Computed values

Task: estimate the HSE result for Zn on Hf's site in 1T-HfS2 in P-3m1.
Answer: distance from the Zn atom to its nearest neighbour, S (charge 0) 2.28 Å, displacement of the Zn atom from the lattice site (charge 0) 0.96 Å, distance from the Zn atom to its nearest neighbour, S (charge -2) 2.54 Å and displacement of the Zn atom from the lattice site (charge -2) 0.02 Å